Calculated properties

At the r²SCAN level, GdHO (gadolinium hydride oxide) [F-43m, No. 216] shows a largest atomic moment of 6.86 μB, a magnetisation of 0.00 T and a lead of parallel spins over the best other order of -6 meV per magnetic atom.
According to r²SCAN, BaNb16V9Cr12Si8 [P-6m2, No. 187] has a largest atomic moment of 0.08 μB, a magnetisation of 0.01 T and a size of the spin polarisation at Fermi level of 6 %.